r2SCAN+D4 predicts that LiRhP2O7 (P21) has an elastic shear modulus of 52 GPa and an elastic modulus of 129 GPa. r2SCAN predicts that KNb2CS2 (R-3m) has an elastic shear modulus of 66 GPa and an elastic modulus of 166 GPa. r2SCAN predicts that Ta3Co4Be7B (Fm-3m) has an elastic shear modulus of 135 GPa and an elastic modulus of 335 GPa. r2SCAN+rVV10 gives PtCuZn2 (I4/mmm) an elastic shear modulus of 49 GPa and an elastic modulus of 135 GPa. r2SCAN gives ordered Ga0.5Al0.5O (R-3m) an elastic shear modulus of 133 GPa and an elastic modulus of 320 GPa. r2SCAN predicts that ThCoNiH2 (P63/mmc) has an elastic shear modulus of 27 GPa and an elastic modulus of 76 GPa. r2SCAN gives ordered TaCoGe0.5Si0.5 (P21/m) an elastic shear modulus of 132 GPa and an elastic modulus of 336 GPa. r2SCAN predicts that CaCdTe2O8 (P2/c) has an elastic shear modulus of 44 GPa and an elastic modulus of 116 GPa. r2SCAN+rVV10 gives MgNiIn4Al4F30 (P-1) an elastic shear modulus of 40 GPa and an elastic modulus of 92 GPa. r2SCAN gives SrSc7As4S4 (R-3m) an elastic shear modulus of 61 GPa and an elastic modulus of 149 GPa. r2SCAN+rVV10 predicts that CsScC6Te2 (P21/m) has an elastic shear modulus of 30 GPa and an elastic modulus of 76 GPa. r2SCAN+rVV10 predicts that CdP6ON10 (C2/m) has an elastic shear modulus of 96.9 GPa and an elastic modulus of 246 GPa. r2SCAN gives Fr3WAsSe3 (Pnma) an elastic shear modulus of 4 GPa and an elastic modulus of 12 GPa. r2SCAN predicts that ZnP2O6 (Cc) has an elastic shear modulus of 17 GPa and an elastic modulus of 44 GPa. r2SCAN gives L10 MnGa (P4/mmm) an elastic shear modulus of 69 GPa and an elastic modulus of 168 GPa. r2SCAN predicts that Cs2C2O4 (Pbam) has an elastic shear modulus of 9 GPa and an elastic modulus of 25 GPa.